First-principles data

Within PBEsol, AlGaAsSb [#6] is found to have an alloy formation enthalpy from the P3m1 parent compounds Ga2AsSb and Al2AsSb of 4.232 meV per atom.